* Sb8Te3 (#166), (01-18) surface: r2SCAN+D4 vacuum work function 4.2 eV
* Y2Te3 (#70): HSE06 lattice thermal conductivity (LTC) along the highest-LTC direction, HSE06-BTE, 300 K 2.64 W/(m K), increase in lattice thermal conductivity on isotopic purification at room temperature (HSE06) 0.9 %